According to r2SCAN, NiRhCu (P2₁/m) has a plasma frequency of 5.14 eV, a rms Fermi velocity of 3.75 ×10⁵ m/s, a resistivity times mean free path of 8.08 ×10⁻¹⁶ Ω m², a lowest plasma frequency of 4.64 eV, a highest plasma frequency of 5.72 eV and a resistivity times mean free path along best axis of 6.89 ×10⁻¹⁶ Ω m².
At the r2SCAN+rVV10 level, AgAlSiSe₄ (I4̄) shows an electron mass (in the ab plane) of 0.21 m_e and an electron mass (along c) of 0.56 m_e.
According to r2SCAN, Nb₂Zn (P4₂/mnm) has a states at the Fermi level per eV per atom of its element (Nb 4d) of 1.00 and a states at the Fermi level per eV per atom of its element (Zn 3d) of 0.031.
According to r2SCAN, Hf₄Ru₃Rh (Pmmm) has a plasma frequency of 4.39 eV, a rms Fermi velocity of 5.31 ×10⁵ m/s, a resistivity times mean free path of 14.8 ×10⁻¹⁶ Ω m², a lowest plasma frequency of 4.16 eV, a highest plasma frequency of 4.55 eV and a resistivity times mean free path along best axis of 13.8 ×10⁻¹⁶ Ω m².